Crystal	Space group	System	Functional	Result
NiAs-type AlP	No. 194	Cr substitutional on Al (CrAl), substitution level 1/18	PBEsol	N(E) within ~0.4 eV of EF 0.188 states/eV per atom; spin polarization near EF 12.54 %; M_tot per cell 2.856 μ_B; largest atomic spin magnetic moment 2.530 μ_B
FeCo4Ni3B4	No. 38	Ru substitutional on Co (RuCo) (next to 4 B, 2 Co and 9 Ni), substitution level 1/12	BEEF-vdW	N(E) within ~0.4 eV of EF 0.912 states/eV per atom; spin polarization near EF -37.27 %; M_tot per cell 17.84 μ_B; largest atomic spin magnetic moment 2.291 μ_B
CaIn5O8	No. 216	Pb substitutional on In (PbIn) (4-fold site), substitution level 1/20	r2SCAN	N(E) within ~0.4 eV of EF 0.075 states/eV per atom
Ir3Co	No. 187	Al substitutional on Co (AlCo), substitution level 1/9	r2SCAN	N(E) within ~0.4 eV of EF 0.968 states/eV per atom; spin polarization near EF -0.40 %; M_tot per cell 18.84 μ_B; largest atomic spin magnetic moment 2.087 μ_B
MgWPd6	No. 123	neutral Mg antisite on the W site (MgW), 32-site supercell	r2SCAN	N(E) within ~0.4 eV of EF 0.534 states/eV per atom
MAB phase Mo2AlB2	No. 65	-	PBEsol	N(E) within ~0.4 eV of EF 0.432 states/eV per atom
ZrPtIn5	P4/mmm	Pb substituting for In (11-fold site), 1 in 20	r²SCAN+SOC	N(E) within ~0.4 eV of EF 0.432 states/eV per atom
AuCu4Sn	No. 216	-	r²SCAN+SOC	N(E) within ~0.4 eV of EF 0.356 states/eV per atom